DFT results

compound; symmetry; case; theory; remark; result
Sc-Zn-Cd compound Sc3Zn2Cd; P4/mmm, #123; -; DFT (PBEsol); -; phonon-limited resistivity at 300 K 32.4 μΩ cm
W-Rh-Al compound WRh2Al; P4/mmm, #123; -; HSE06 hybrid DFT; doubtful: it includes the strain energy of another functional's geometry; energy of formation -0.76 eV/atom
Pd-Cu-Zn compound PdCuZn2; Pmmn, #59; -; PET-OMat-S (machine-learned potential); -; volume 13.8 Å³/atom
Rb2TlPO4; Imm2; on the lattice of K2TlPO4; G0W0+BSE; -; "binding energy of the lowest direct exciton 0.887 eV; energy of the lowest bright exciton 5.223 eV; refractive index at 589 nm with excitons 1.887"
Mg-Ir-Pd-In compound Mg4IrPdIn2; P-6m2, #187; lattice parameters set to Mg4IrNiIn2 values; r2SCAN meta-GGA; -; "mean distance to the nearest neighbour 2.690 Å; mean distance from the Pd site to its 11 nearest neighbours 2.874 Å"
copper vanadium oxide (CuV2O6); P-1, #2; -1% axial strain in the [001] direction; r2SCAN meta-GGA; without LO-TO splitting; top optical phonon 958 cm-1
Sc4P3N; Pm-3m, #221; -; DFT (PBEsol); -; bulk modulus 115 GPa
calcium cadmium silicide (CaCdSi); P6_3/mmc, #194; -; HSE06 hybrid DFT; -; energy of formation -0.34 eV/atom
In2Ga3P4Sb; R3m; -; DFT (PBEsol); -; energy of formation -0.22 eV/atom
SiGe3; R3m, #160; -; r2SCAN meta-GGA; without LO-TO splitting; top optical phonon 405 cm-1
La3O2S; P-3m1, #164; -; HSE06 hybrid DFT; -; energy of formation -2.64 eV/atom
stannite Cu2MnSnS4; I-42m, #121; under biaxial strain of +1% in the (110) plane; PET-OMat-S (machine-learned potential); -; lowest optical phonon at the zone centre (negative if imaginary) 71.92 cm⁻¹
Ti2MoRuN2; Imm2; -; HSE06 hybrid DFT; -; computed band gap 0.00 eV
Ta-Mn-Fe-Sn compound TaMnFeSn; F-43m, #216; -; r2SCAN+SOC; doubtful; mean electron mass 0.93 m_e
Cr-Au compound CrAu2; P6_3/mmc, #194; -; r2SCAN meta-GGA; not the ground state; volume 17.3 Å³/atom
yttrium zirconium nitride (Y3ZrN4); Cmmm, #65; -; rev-vdW-DF2; doubtful: it includes the strain energy of another functional's geometry; energy of formation -1.98 eV/atom